## rock-salt ScP [Fm-3m]
DFT (PBEsol) results
lattice constant a: 5.254 Å
density ρ: 3.478 g/cm3
average nearest-neighbour interatomic distance: 2.627 Å
lab value: a = 5.312 Å (NaCl type), density = 3.364 g/cm³ (X-ray)